Simulation summary

HSE run on monoclinic hafnium dioxide, Mn at the Hf position (Mn_Hf), lowest-energy structure taken separately for each charge (remark: the supercell may bias an open shell's anisotropy; not checked against measurements) finished: change in formation energy at a hydrostatic volume change of -1.5% (charge -1, Fermi level at the valence band top) = 1 meV, change in formation energy at a hydrostatic volume change of +1.5% (charge -1, Fermi level at the valence band top) = 12 meV, change in formation energy at +2% biaxial strain in the (001) plane (charge -1, Fermi level at the valence band top) = 1 meV, change in formation energy at -1% strain under uniaxial stress along [100] (charge -1, Fermi level at the valence band top) = 35 meV, change in formation energy at +1% strain under uniaxial stress along [100] (charge -1, Fermi level at the valence band top) = -37 meV